Calculated properties

1. trigonal Bi2SbTe3 (P3m1, no. 156): PBE+D3(BJ) enthalpy of formation -0.2 eV atom⁻¹
2. Ba2SrTi3O9 (Amm2), -2.4% biaxial strain in the (001) plane: rigid-ion Morse (force field) (remark: doubtful) V/N 12 A^3/atom
3. trigonal tin platinum selenide (SnPtSe4) (P-3m1, no. 164): PBE+D3(BJ) V/N 23 A^3/atom
4. hexagonal ordered Ta0.5Nb0.5P (P-6m2, no. 187): PBEsol calculated density 8.973 g/cm3, mean nearest-neighbour distance 2.521 angstrom, lattice constant a 3.288 angstrom, c lattice constant 6.637 angstrom, average distance from the P site to its 6 nearest neighbors 2.521 angstrom
5. Ti2Ni2InP (R3m): r²SCAN computed bandgap 0.3 eV
6. orthorhombic titanium cobalt nickel germanide (Ti2CoNiGe2) (Pmn21, no. 31), +2.4% isotropic strain within the (001) plane: r²SCAN DOS within ~0.4 eV of EF 0.689 states/eV per atom
7. hexagonal magnesium zinc oxide (Mg2ZnO3) (P-6m2, no. 187), +1% isotropic strain within the (0001) plane: LDA reciprocal of the direction-averaged inverse hole effective mass 1.652 m_0
8. Si2GeSn (P-4m2), -3% uniaxial strain along [001], other dimensions held: HSE06@PBE computed Eg^dir 0.638 eV
9. orthorhombic FePd2Pt intermetallic (Fmmm, no. 69), spin polarization neglected: LDA DOS within ~0.4 eV of EF 1.961 states/eV per atom
10. ThCr2Si2-type LuIr2Si2 (I4/mmm): PBEsol ρλ along the c-axis 11.25 10⁻¹⁶ Ω m²
11. cristobalite-type BPO4 (I-4, no. 82): MACE-MPA-0 (machine-learned potential) (remark: without LO-TO splitting) top zone-centre optical mode 1087 cm^-1
12. tetragonal ordered Ca0.5Sr0.5ZrO3 (P4/mmm, no. 123): PBE (remark: doubtful) reciprocal of the direction-averaged inverse hole effective mass 1.283 m_0
13. Sn2GeSi5 (Cmm2): LDA computed bandgap 0.2 eV
14. monoclinic ruthenium cobalt iridium silicide (RuCoIr2Si8) (P2/m, no. 10): LDA V/N 14 A^3/atom
15. Mg2AsCl (P3m1), -2.4% biaxial strain in the (0001) plane: PBE+D3(BJ) total energy per atom referenced to zero strain 9.312 meV per atom, half-trace of the in-plane stress tensor (compression negative) -2.822 GPa
16. tetragonal strontium iron niobium oxide (Sr2FeNbO6) (P4/mmm, no. 123), +3% isotropic strain within the (110) plane: PBEsol DOS within ~0.2 eV of EF 0.247 states/eV per atom, spin polarization near the Fermi level -42.71 %, maximum site-projected spin moment 3.213 μ_B, total energy per atom referenced to zero strain 16.28 meV per atom, half-trace of the in-plane stress tensor (compression negative) 6.851 GPa
17. chalcopyrite AlAgTe2, -0.8% isotropic strain within the (001) plane: PBE computed Eg^dir 1.063 eV [experiment: unstrained AlAgTe2 (I-42d): band gap 2.27 eV]
18. tetragonal lanthanum zinc aluminum carbide (La6ZnAlC2) (P4/mmm, no. 123), constrained to the La6ZnInC2 lattice: PBEsol mean nearest-neighbour distance 2.780 angstrom, average distance from the Al site to its 12 nearest neighbors 3.631 angstrom
19. trigonal Pb2GeSe3 (P-3m1, no. 164): LDA (remark: without LO-TO splitting) top zone-centre optical mode 172 cm^-1
20. trigonal ordered Cd0.5Zn0.5O (P3m1, no. 156), -2.25% isotropic strain within the (0001) plane: r2SCAN+rVV10 computed Eg^dir 0.300 eV
21. monoclinic ReMo3S4Se4 (Pm, no. 6), -2.4% isotropic strain within the (001) plane: PBE computed bandgap 0.0 eV
22. orthorhombic zirconium vanadium ruthenium silicide (Zr2VRu3Si3) (Amm2, no. 38): PBE lattice constant a 3.665 angstrom, b-axis lattice constant 11.22 angstrom, c lattice constant 6.683 angstrom, calculated density 7.501 g/cm3, mean nearest-neighbour distance 2.530 angstrom
23. orthorhombic lithium yttrium silver phosphide (LiYAgP2) (Pmmm, no. 47): PBEsol+SOC (remark: doubtful: it includes the strain energy of another functional's geometry) enthalpy of formation -0.7 eV atom⁻¹
24. trigonal yttrium scandium indium nitride (YScInN3) (P3m1, no. 156): HSE06 computed Eg^dir 3.118 eV